Calculated properties

According to LDA, NiAs-type PtBi(11-20) surface (P6_3/mmc) (8.7 Å thin film) has a mean nearest-neighbour (NN) spacing of 2.729 Å, an extent of the slab's atomic coordinates along the surface normal of 6.585 Å and a closest atom–atom distance of 2.710 Å.
According to PBE, the (110) surface of Li2PtGa (F-43m) (4.2 Å film) (remark: doubtful: it includes the strain energy of another functional's geometry) has a surface energy σ of 0.79 J m⁻².
According to r2SCAN, face-centered cubic Zr(001) surface (4.5 Å thin film) has a surface energy σ of 1.35 J m⁻². Experimentally, Zr (α (hcp), P63/mmc) has a mean surface energy of 1.9 J/m².
According to revPBE, ordered Zr0.5Ti0.5N (Pmmn) has a density of states N(E) averaged over approximately E_F ± 0.2 eV of 0.334 states/eV per atom.
According to WC, a (111) slab of PdCd3 (roughly 7 Å in thickness, outermost Cd sites occupied by Ag) (remark: doubtful) has a density of states N(E) averaged over approximately E_F ± 0.2 eV of 0.534 states/eV per atom.
At the PBEsol level, a neutral Hf antisite on the Al site (site 1 of 4) in Al4HfZrC5 (R3m) (33-atom cell, μ_i = μ_i(pure element)) (remark: doubtful: it includes the strain energy of another functional's geometry) shows an E_f of -0.54 eV.
According to r2SCAN, a neutral Nb self-interstitial in NbSi2C3 (P3m1) (24-atom cell, μ_i = μ_i(pure element)) has an E_f of 4.80 eV.
At the optB86b-vdW level, ordered NiGe0.5Si0.5(010) surface (P2_1/m) (6.8 Å thin film) shows a density of states N(E) averaged over approximately E_F ± 0.2 eV of 0.448 states/eV per atom.